Calculated properties

formula  case  theory  remark  mean CN_eff(Si)  average bond length around silicon [Å]  average atoms-in-molecules (AIM) charge on silicon [e]  mean change in the vectors of bonds distant from the dopant sites [Å]
a free-standing (101) film of 6 cation layers cut from tetragonal (P42/nmc) HfO2  indexed on a 3.6 × 3.6 × 5.2 Å cell, with 2 H2O taken up on each face, doped with 1 Si for Hf per 45 Å² cell, dopants in the outermost cation layer at the face with the lower vacuum level before doping  r2SCAN+rVV10  not checked against measurements; includes the doped film's leaving its phase  4.0  1.670  3.21  0.22